Calculated properties

With HSEsol, we obtain for C4Cl6Ge2O4Ru in P21/c (at 1 GPa) a calculated lowest direct band-gap energy E_dir of 4.378 eV.

With MACE-MPA-0 (machine-learned potential), we obtain for LiGaGeSe4 in I-4 (remark: without LO-TO splitting) a top zone-centre optical mode of 292 1/cm.

With PBEsol+DMFT, we obtain for Ti5CrN6 in C2/m (remark: not the ground state) a max. long-lived d moment (PM state) of 1.122 μ_B, a largest instantaneous d-shell magnetic moment of 2.042 μ_B and a quasiparticle mass renormalisation of 1.626.

With DFT-LDA, we obtain for PtN2O2 in R-3m (remark: doubtful: it includes the strain energy of another functional's geometry) an enthalpy of formation of -0.47 eV per atom.

Calculations on LaSe2 in P4/nmm with AM05 yield a V/N of 25.4 Å3/atom.

With DFT (r2SCAN), we obtain for V6Cu3Ag in Amm2 (-1% biaxial strain in the (100) plane) an electronic DOS in a window of about ±0.2 eV centered on the Fermi energy of 0.738 states/eV per atom, an elastic strain energy of 2.790 meV per atom and an average in-plane stress (tensile positive) of -3.399 GPa.

Calculations on Li2MnCl4 in I-42m with DFT-LDA (remark: doubtful) yield an effective mass of electrons of 3.98 m_0.

Calculations on Ti2NbWCo4Al4 in Cm with vdW-DF2 yield a V/N of 14.5 Å3/atom.

With PBEsol+D3, we obtain for ordered GaTe0.5Se0.5 in P3m1 an enthalpy of formation of -0.41 eV per atom.

Calculations on Gd2Rh3Al in R-3m with PBEsol+U+SOC yield a net magnetic moment μ of 2.36 μB per atom.

Calculations on GaAlNBi in P3m1 with OFR2 yield a V/N of 19.5 Å3/atom.

Calculations on Hf5Zn4Al in P4/mmm with DFT (r2SCAN) (remark: doubtful) yield an electronic DOS in a window of about ±0.2 eV centered on the Fermi energy of 0.363 states/eV per atom.